Relaxed structures from a DFT study of these cases:
- the reaction Ga(tfac)* + F* + Htfac(g) → Ga(tfac)2* + HF(g) (tfac = trifluoroacetylacetonate) at a top Ga atom (originally bonded to 5 F) on GaF3(01-12) at its fivefold site
- the reaction Ga(tfac)2* + F* → Ga vacancy + GaF(tfac)2(g) (tfac = trifluoroacetylacetonate) at a top Ga atom (originally bonded to 5 F) on GaF3(01-12) at its fivefold site
- the reaction Ga* + 3 F* → Ga vacancy + GaF3(g) at a top Ga atom (originally bonded to 5 F) on GaF3(01-12) at its fivefold site
- the reaction Ga* + 3 F* + 2 Htfac(g) → Ga vacancy + GaF(tfac)2(g) + 2 HF(g) (tfac = trifluoroacetylacetonate) at a top Ga atom (originally bonded to 5 F) on GaF3(01-12) at its fivefold site
- the vacancy left by removing a top Ga atom (originally bonded to 5 F) and 3 F on GaF3(01-12) at its fivefold site
- the etch reaction GaF3(s) + 2 Htfac(g) → GaF(tfac)2(g) + 2 HF(g) (tfac = trifluoroacetylacetonate) of bulk GaF3 (R-3c)
- a top Ga atom (originally bonded to 5 F) carrying 1 tfac (the surface has 1 F fewer; tfac = trifluoroacetylacetonate) on GaF3(01-12) at its fivefold site
- a top Ga atom (originally bonded to 5 F) carrying 2 tfac (the surface has 2 F fewer; tfac = trifluoroacetylacetonate) on GaF3(01-12) at its fivefold site

They can include metastable forms and reference structures, such as a clean host or a free molecule. Learned potentials proposed many of the starting structures, and made any amorphous part.

A slab (C10F148Ga48H8O4), relaxed in r2SCAN+rVV10 with the first 56 atoms held:
218
Lattice="14.2072 0 0 0.9766 14.1736 0 0 0 30" pbc="T T F"
F 6.819 0.623 6
F 13.922 0.623 6
F 3.511 4.167 6.001
F 10.614 4.166 6
F 7.306 7.71 6
F 14.411 7.71 6
F 3.999 11.253 6
F 11.103 11.253 6
F 2.131 0.551 7.268
F 9.235 0.551 7.268
F 4.355 1.89 7.332
F 11.459 1.89 7.331
F 5.927 4.095 7.269
F 13.031 4.095 7.268
F 1.047 5.433 7.332
F 8.151 5.433 7.331
F 2.62 7.638 7.269
F 9.723 7.638 7.268
F 4.843 8.977 7.332
F 11.947 8.977 7.331
F 6.415 11.182 7.269
F 13.519 11.181 7.269
F 1.536 12.52 7.332
F 8.639 12.52 7.331
Ga 0.254 0.226 7.605
Ga 7.357 0.226 7.605
Ga 4.05 3.77 7.606
Ga 11.153 3.77 7.605
Ga 0.742 7.313 7.606
Ga 7.846 7.313 7.605
Ga 4.538 10.857 7.606
Ga 11.642 10.857 7.605
Ga 3.792 0.278 8.02
Ga 10.896 0.278 8.02
Ga 0.484 3.821 8.02
Ga 7.588 3.821 8.02
Ga 4.28 7.365 8.02
Ga 11.384 7.365 8.02
Ga 0.973 10.908 8.02
Ga 8.076 10.908 8.02
F 7.137 2.047 8.249
F 14.241 2.047 8.249
F 2.252 3.317 8.225
F 9.355 3.317 8.225
F 3.829 5.591 8.25
F 10.933 5.591 8.249
F 6.048 6.86 8.226
F 13.151 6.86 8.225
F 7.626 9.134 8.249
F 14.729 9.134 8.25
F 2.74 10.403 8.226
F 9.844 10.403 8.225
F 4.318 12.678 8.249
F 11.421 12.678 8.249
F 6.536 13.947 8.225
F 13.639 13.947 8.225
F 4.589 3.433 9.452
F 11.653 3.472 9.495
F 1.221 7.031 9.524
F 8.37 6.993 9.457
F 5.059 10.536 9.465
F 12.164 10.536 9.463
F 1.756 14.056 9.456
F 8.856 14.079 9.465
F 3.414 0.882 9.708
F 10.522 0.874 9.711
F 7.235 4.427 9.712
F 14.313 4.43 9.697
F 3.892 7.972 9.704
F 11.029 7.978 9.706
F 7.695 11.516 9.706
F 14.803 11.484 9.719
F 1.037 2.216 10.825
F 2.475 4.415 10.823
F 4.821 5.785 10.844
F 6.243 7.975 10.819
F 10.044 11.526 10.849
F 5.769 0.887 10.855
F 12.876 0.876 10.851
F 8.121 2.248 10.874
F 9.588 4.442 10.921
F 11.925 5.785 10.916
F 13.373 7.987 10.934
F 8.601 9.341 10.868
F 2.942 11.506 10.852
F 5.289 12.874 10.872
F 12.402 12.875 10.872
F 1.484 9.304 10.998
Ga 0.471 0.459 11.2
Ga 7.577 0.475 11.216
Ga 4.279 4.012 11.192
Ga 8.046 7.563 11.201
Ga 4.744 11.095 11.217
Ga 11.848 11.102 11.209
Ga 11.392 4.006 11.291
Ga 0.734 3.987 11.434
Ga 0.946 7.527 11.354
Ga 4.027 0.475 11.469
Ga 11.131 0.472 11.482
Ga 7.837 4.027 11.483
Ga 4.508 7.557 11.462
Ga 11.611 7.566 11.47
Ga 1.197 11.099 11.488
Ga 8.302 11.112 11.474
F 9.319 0.049 11.83
F 2.219 0.055 11.831
F 3.747 2.304 11.835
F 10.83 2.284 11.849
F 13.156 3.529 11.799
F 6.021 3.6 11.821
F 7.517 5.855 11.832
F 2.722 7.101 11.834
F 9.799 7.131 11.783
F 4.225 9.386 11.84
F 11.308 9.402 11.831
F 6.494 10.695 11.828
F 13.589 10.698 11.846
F 0.914 12.935 11.836
F 8.011 12.942 11.835
F 0.421 5.784 11.854
F 7.62 8.217 12.943
F 0.104 1.104 12.974
F 7.2 1.113 12.985
F 3.909 4.657 12.955
F 4.377 11.744 12.989
F 11.457 11.754 12.973
F 11.135 4.567 13.083
F 4.565 0.128 13.229
F 11.676 0.136 13.241
F 1.323 3.574 13.164
F 8.37 3.683 13.233
F 5.054 7.206 13.213
F 12.203 7.295 13.217
F 0.615 8.004 13.198
F 1.774 10.814 13.231
F 8.826 10.79 13.239
F 9.99 8.245 14.143
F 9.584 1.046 14.444
F 6.314 4.591 14.424
F 13.487 4.617 14.393
F 1.532 5.921 14.407
F 13.851 11.723 14.404
F 2.478 1.028 14.455
F 4.908 2.432 14.451
F 12.012 2.448 14.491
F 8.64 6.033 14.463
F 2.966 8.089 14.47
F 5.313 9.539 14.484
F 6.739 11.661 14.473
F 2.044 13.075 14.522
F 9.125 13.097 14.487
Ga 4.531 4.238 14.616
Ga 8.248 7.827 14.62
F 12.428 9.583 14.565
Ga 0.67 0.694 14.655
Ga 7.783 0.726 14.675
Ga 4.933 11.334 14.681
Ga 12.053 11.398 14.657
Ga 11.678 4.266 14.881
Ga 1.024 4.181 14.961
Ga 1.174 7.67 15.011
Ga 11.691 7.84 14.977
Ga 4.292 0.682 15.069
Ga 11.391 0.737 15.089
Ga 8.124 4.248 15.084
Ga 4.739 7.759 15.058
Ga 1.432 11.304 15.069
Ga 8.549 11.328 15.097
F 11.177 6.044 15.21
F 2.883 3.725 15.28
F 9.924 3.772 15.35
F 6.611 7.352 15.317
F 0.903 9.503 15.293
F 6.134 0.258 15.379
F 13.253 0.267 15.394
F 0.54 2.379 15.434
F 7.615 2.39 15.437
F 4.314 5.88 15.425
F 8.117 9.471 15.44
F 3.297 10.893 15.405
F 10.411 10.941 15.369
F 4.793 13.019 15.44
F 11.911 13.049 15.445
O 13.482 7.292 15.776
F 10.947 8.349 16.503
F 11.015 1.229 16.718
F 3.924 1.274 16.678
O 12.29 4.222 16.702
O 0.941 4.825 16.693
F 7.726 4.794 16.692
F 4.531 8.247 16.725
F 1.029 11.787 16.701
F 8.195 11.878 16.712
O 1.794 7.485 16.8
C 13.306 7.343 17.112
H 14.237 9.288 17.263
H 2.587 2.71 17.584
C 1.707 4.633 17.716
C 12.46 4.956 17.699
C 13.548 8.643 17.798
C 12.837 6.3 17.89
C 2.246 7.037 17.884
H 12.575 9.143 17.854
H 0.941 2.717 18.205
C 1.89 3.254 18.232
C 2.295 5.727 18.35
F 2.676 9.335 18.375
H 13.896 8.496 18.819
F 11.867 2.961 18.861
H 12.777 6.578 18.936
C 2.715 8.117 18.89
C 12.261 4.204 19.046
H 2.294 3.25 19.242
H 2.8 5.562 19.291
F 3.93 7.865 19.372
F 13.434 4.186 19.722
F 11.364 4.838 19.813
F 1.857 8.094 19.946

A slab (C10F148Ga48H8O4), relaxed in r2SCAN+rVV10 with the first 56 atoms held:
218
Lattice="14.2072 0 0 0.9766 14.1736 0 0 0 30" pbc="T T F"
F 6.819 0.623 6
F 13.922 0.623 6
F 3.511 4.167 6.001
F 10.614 4.166 6
F 7.306 7.71 6
F 14.411 7.71 6
F 3.999 11.253 6
F 11.103 11.253 6
F 2.131 0.551 7.268
F 9.235 0.551 7.268
F 4.355 1.89 7.332
F 11.459 1.89 7.331
F 5.927 4.095 7.269
F 13.031 4.095 7.268
F 1.047 5.433 7.332
F 8.151 5.433 7.331
F 2.62 7.638 7.269
F 9.723 7.638 7.268
F 4.843 8.977 7.332
F 11.947 8.977 7.331
F 6.415 11.182 7.269
F 13.519 11.181 7.269
F 1.536 12.52 7.332
F 8.639 12.52 7.331
Ga 0.254 0.226 7.605
Ga 7.357 0.226 7.605
Ga 4.05 3.77 7.606
Ga 11.153 3.77 7.605
Ga 0.742 7.313 7.606
Ga 7.846 7.313 7.605
Ga 4.538 10.857 7.606
Ga 11.642 10.857 7.605
Ga 3.792 0.278 8.02
Ga 10.896 0.278 8.02
Ga 0.484 3.821 8.02
Ga 7.588 3.821 8.02
Ga 4.28 7.365 8.02
Ga 11.384 7.365 8.02
Ga 0.973 10.908 8.02
Ga 8.076 10.908 8.02
F 7.137 2.047 8.249
F 14.241 2.047 8.249
F 2.252 3.317 8.225
F 9.355 3.317 8.225
F 3.829 5.591 8.25
F 10.933 5.591 8.249
F 6.048 6.86 8.226
F 13.151 6.86 8.225
F 7.626 9.134 8.249
F 14.729 9.134 8.25
F 2.74 10.403 8.226
F 9.844 10.403 8.225
F 4.318 12.678 8.249
F 11.421 12.678 8.249
F 6.536 13.947 8.225
F 13.639 13.947 8.225
F 4.578 3.435 9.457
F 11.683 3.44 9.46
F 1.215 7.03 9.53
F 8.361 6.984 9.454
F 5.066 10.531 9.461
F 12.143 10.564 9.489
F 1.762 14.075 9.459
F 8.859 14.08 9.465
F 3.417 0.889 9.706
F 10.519 0.879 9.708
F 7.217 4.419 9.712
F 14.31 4.417 9.71
F 3.889 7.966 9.707
F 11.03 7.968 9.702
F 7.711 11.516 9.709
F 14.822 11.496 9.715
F 12.881 0.897 10.846
F 6.242 7.962 10.825
F 2.957 11.514 10.842
F 5.774 0.896 10.85
F 1.023 2.241 10.864
F 8.12 2.247 10.875
F 2.46 4.415 10.863
F 9.574 4.429 10.861
F 4.811 5.78 10.852
F 11.924 5.777 10.856
F 8.597 9.33 10.868
F 10.056 11.539 10.9
F 5.298 12.877 10.86
F 12.405 12.875 10.888
F 13.371 7.984 10.955
F 1.507 9.304 10.979
Ga 0.471 0.465 11.205
Ga 7.578 0.467 11.216
Ga 4.273 4.009 11.196
Ga 11.378 4.008 11.207
Ga 8.047 7.556 11.201
Ga 4.754 11.096 11.211
Ga 11.859 11.099 11.28
Ga 0.948 7.548 11.36
Ga 4.033 0.473 11.464
Ga 11.134 0.471 11.47
Ga 0.716 4.007 11.466
Ga 7.832 4.019 11.481
Ga 4.504 7.558 11.466
Ga 11.608 7.553 11.472
Ga 1.212 11.102 11.485
Ga 8.314 11.107 11.478
F 2.224 0.063 11.825
F 9.322 0.065 11.837
F 3.746 2.303 11.84
F 10.835 2.304 11.821
F 6.018 3.598 11.831
F 13.12 3.592 11.847
F 7.521 5.84 11.838
F 2.717 7.103 11.848
F 9.796 7.09 11.754
F 4.231 9.386 11.841
F 11.276 9.372 11.796
F 6.501 10.688 11.817
F 13.621 10.661 11.815
F 0.92 12.941 11.83
F 8.006 12.942 11.837
F 0.412 5.808 11.87
F 0.12 1.131 12.975
F 7.21 1.121 12.982
F 11.044 4.642 12.99
F 3.893 4.65 12.961
F 7.62 8.176 12.954
F 4.411 11.748 12.981
F 11.561 11.718 13.051
F 4.593 0.132 13.217
F 11.7 0.163 13.213
F 8.405 3.694 13.237
F 12.173 7.139 13.209
F 5.047 7.195 13.216
F 0.615 8.05 13.216
F 1.834 10.798 13.204
F 8.824 10.758 13.231
F 1.193 3.644 13.255
F 9.99 8.149 14.095
F 12.315 9.49 14.195
F 13.937 11.738 14.307
F 2.523 1.066 14.425
F 11.966 2.453 14.4
F 6.33 4.61 14.383
F 2.127 13.103 14.412
F 9.598 1.055 14.473
F 4.945 2.437 14.453
F 1.325 5.939 14.514
F 8.685 6 14.54
F 2.955 8.037 14.489
F 5.321 9.517 14.491
F 6.766 11.637 14.473
F 9.135 13.085 14.456
Ga 0.72 0.697 14.64
Ga 4.552 4.234 14.606
Ga 8.259 7.805 14.635
Ga 7.8 0.702 14.661
Ga 11.557 4.228 14.69
Ga 4.967 11.329 14.671
Ga 12.175 11.285 14.796
F 13.385 4.503 14.899
Ga 11.704 7.859 14.945
Ga 1.146 7.763 15.036
Ga 1.472 11.374 15.029
Ga 4.318 0.678 15.059
Ga 11.416 0.678 15.066
Ga 1.051 4.165 15.104
Ga 8.095 4.229 15.094
Ga 4.745 7.747 15.059
Ga 8.596 11.308 15.091
F 13.291 0.257 15.343
F 2.907 3.721 15.279
F 11.353 5.938 15.339
F 6.616 7.324 15.32
F 10.412 10.899 15.327
F 6.156 0.252 15.378
F 7.622 2.379 15.417
F 9.933 3.773 15.421
F 4.327 5.862 15.428
F 8.136 9.445 15.444
F 1.007 9.59 15.372
F 3.337 10.907 15.386
F 4.823 13.025 15.423
F 11.912 13.058 15.383
F 0.6 2.337 15.503
O 13.46 7.698 15.833
O 12.844 10.639 16.449
F 10.858 8.253 16.455
F 1.192 11.984 16.649
F 3.952 1.272 16.668
F 11.159 1.333 16.666
F 7.669 4.737 16.707
F 4.509 8.206 16.732
F 8.213 11.878 16.695
O 1.709 7.384 16.81
O 1.065 4.704 16.868
C 13.339 7.747 17.185
H 13.384 5.615 17.317
C 13.208 10.229 17.558
H 2.729 2.674 17.687
C 1.918 4.624 17.837
H 11.921 6.417 17.915
C 13.015 6.472 17.866
C 2.288 7.063 17.875
C 13.43 8.893 17.937
F 2.588 9.408 18.21
F 13.106 12.502 18.248
C 2.189 3.287 18.418
C 2.489 5.777 18.375
H 1.243 2.777 18.613
C 13.28 11.271 18.699
C 2.653 8.235 18.815
H 13.39 6.463 18.889
H 13.503 8.738 19.006
H 2.781 3.342 19.327
H 3.075 5.684 19.278
F 14.448 11.19 19.343
F 3.844 8.083 19.388
F 12.303 11.005 19.59
F 1.727 8.239 19.815

A slab (C10F148Ga48H8O4), relaxed in r2SCAN+rVV10 with the first 56 atoms held:
218
Lattice="14.2072 0 0 0.9766 14.1736 0 0 0 30" pbc="T T F"
F 6.819 0.623 6
F 13.922 0.623 6
F 3.511 4.167 6.001
F 10.614 4.166 6
F 7.306 7.71 6
F 14.411 7.71 6
F 3.999 11.253 6
F 11.103 11.253 6
F 2.131 0.551 7.268
F 9.235 0.551 7.268
F 4.355 1.89 7.332
F 11.459 1.89 7.331
F 5.927 4.095 7.269
F 13.031 4.095 7.268
F 1.047 5.433 7.332
F 8.151 5.433 7.331
F 2.62 7.638 7.269
F 9.723 7.638 7.268
F 4.843 8.977 7.332
F 11.947 8.977 7.331
F 6.415 11.182 7.269
F 13.519 11.181 7.269
F 1.536 12.52 7.332
F 8.639 12.52 7.331
Ga 0.254 0.226 7.605
Ga 7.357 0.226 7.605
Ga 4.05 3.77 7.606
Ga 11.153 3.77 7.605
Ga 0.742 7.313 7.606
Ga 7.846 7.313 7.605
Ga 4.538 10.857 7.606
Ga 11.642 10.857 7.605
Ga 3.792 0.278 8.02
Ga 10.896 0.278 8.02
Ga 0.484 3.821 8.02
Ga 7.588 3.821 8.02
Ga 4.28 7.365 8.02
Ga 11.384 7.365 8.02
Ga 0.973 10.908 8.02
Ga 8.076 10.908 8.02
F 7.137 2.047 8.249
F 14.241 2.047 8.249
F 2.252 3.317 8.225
F 9.355 3.317 8.225
F 3.829 5.591 8.25
F 10.933 5.591 8.249
F 6.048 6.86 8.226
F 13.151 6.86 8.225
F 7.626 9.134 8.249
F 14.729 9.134 8.25
F 2.74 10.403 8.226
F 9.844 10.403 8.225
F 4.318 12.678 8.249
F 11.421 12.678 8.249
F 6.536 13.947 8.225
F 13.639 13.947 8.225
F 4.575 3.439 9.461
F 11.683 3.439 9.46
F 1.218 7.027 9.525
F 8.363 6.984 9.453
F 5.068 10.532 9.46
F 12.144 10.563 9.49
F 1.762 14.073 9.46
F 8.858 14.08 9.465
F 3.418 0.887 9.708
F 10.52 0.878 9.709
F 7.215 4.42 9.712
F 14.312 4.413 9.712
F 3.886 7.97 9.704
F 11.027 7.971 9.701
F 7.713 11.517 9.71
F 14.821 11.496 9.715
F 12.881 0.893 10.846
F 6.242 7.965 10.818
F 2.958 11.514 10.841
F 5.774 0.897 10.854
F 1.022 2.24 10.868
F 8.119 2.249 10.876
F 2.459 4.419 10.867
F 9.572 4.428 10.862
F 4.808 5.781 10.854
F 11.922 5.777 10.854
F 13.371 7.985 10.949
F 8.599 9.332 10.867
F 10.059 11.539 10.903
F 5.301 12.88 10.861
F 12.407 12.873 10.89
F 1.508 9.303 10.974
Ga 0.472 0.463 11.206
Ga 7.578 0.469 11.216
Ga 4.271 4.011 11.204
Ga 11.377 4.007 11.207
Ga 8.046 7.557 11.198
Ga 4.756 11.099 11.209
Ga 0.947 7.547 11.349
Ga 11.861 11.097 11.281
Ga 4.033 0.475 11.469
Ga 11.135 0.469 11.471
Ga 0.717 4.006 11.474
Ga 7.829 4.021 11.48
Ga 4.503 7.56 11.458
Ga 11.607 7.552 11.467
Ga 1.214 11.101 11.483
Ga 8.316 11.108 11.479
F 2.225 0.061 11.828
F 9.323 0.064 11.835
F 3.741 2.305 11.84
F 10.837 2.302 11.822
F 6.016 3.603 11.834
F 7.52 5.843 11.836
F 2.715 7.106 11.843
F 9.795 7.092 11.753
F 4.231 9.388 11.836
F 11.279 9.371 11.799
F 6.502 10.69 11.819
F 13.624 10.659 11.818
F 0.923 12.936 11.833
F 8.008 12.942 11.84
F 13.119 3.594 11.85
F 0.408 5.813 11.864
F 7.619 8.182 12.949
F 0.117 1.118 12.975
F 7.211 1.122 12.982
F 11.038 4.64 12.988
F 3.889 4.653 12.974
F 4.408 11.757 12.975
F 11.569 11.712 13.055
F 4.582 0.141 13.226
F 11.701 0.158 13.214
F 8.394 3.699 13.239
F 12.174 7.137 13.204
F 5.057 7.195 13.204
F 0.611 8.064 13.208
F 1.833 10.787 13.208
F 8.831 10.758 13.231
F 1.2 3.649 13.257
F 9.988 8.151 14.094
F 12.325 9.485 14.202
F 13.946 11.718 14.325
F 11.963 2.45 14.408
F 6.317 4.61 14.406
F 2.959 8.04 14.45
F 5.335 9.53 14.444
F 2.122 13.099 14.424
F 2.514 1.068 14.454
F 9.599 1.054 14.462
F 4.915 2.454 14.451
F 1.294 5.926 14.484
F 8.674 6.003 14.533
F 6.779 11.649 14.469
F 9.147 13.084 14.464
Ga 0.713 0.699 14.647
Ga 4.533 4.248 14.63
Ga 8.254 7.807 14.628
Ga 7.803 0.703 14.66
Ga 11.549 4.225 14.687
Ga 4.98 11.34 14.66
Ga 12.177 11.277 14.802
F 13.37 4.521 14.888
Ga 11.699 7.851 14.936
Ga 1.154 7.762 15.008
Ga 4.748 7.768 15.034
Ga 1.486 11.369 15.028
Ga 4.317 0.688 15.077
Ga 11.414 0.673 15.065
Ga 1.036 4.175 15.12
Ga 8.086 4.231 15.097
Ga 8.603 11.31 15.089
F 13.286 0.243 15.349
F 2.888 3.77 15.334
F 11.332 5.942 15.33
F 6.611 7.336 15.32
F 10.418 10.89 15.332
F 6.161 0.25 15.367
F 7.621 2.381 15.419
F 9.927 3.773 15.419
F 4.331 5.894 15.433
F 8.138 9.445 15.441
F 1.045 9.575 15.415
F 3.352 10.902 15.379
F 4.826 13.024 15.425
F 11.918 13.047 15.384
F 0.55 2.355 15.451
O 13.461 7.688 15.82
F 10.873 8.264 16.454
O 12.85 10.635 16.468
F 3.992 1.286 16.683
F 11.13 1.312 16.666
F 7.684 4.752 16.713
O 1.738 7.146 16.695
F 4.509 8.298 16.687
F 1.217 11.936 16.669
F 8.22 11.862 16.7
O 0.942 4.551 16.934
C 13.335 7.727 17.168
H 13.338 5.593 17.304
C 13.238 10.209 17.561
H 11.869 6.422 17.838
C 12.965 6.459 17.838
C 2.208 7.055 17.858
C 13.464 8.866 17.926
C 1.707 4.644 17.965
F 1.757 2.281 18.064
H 2.429 9.169 18.058
F 13.172 12.472 18.289
C 2.322 5.767 18.456
C 2.568 8.265 18.643
C 13.332 11.235 18.716
C 1.727 3.373 18.824
H 13.291 6.442 18.876
H 3.61 8.194 18.959
H 13.52 8.704 18.995
F 14.509 11.125 19.348
H 2.831 5.689 19.406
H 1.956 8.301 19.55
F 0.599 3.334 19.562
F 12.364 10.964 19.615
F 2.766 3.338 19.664
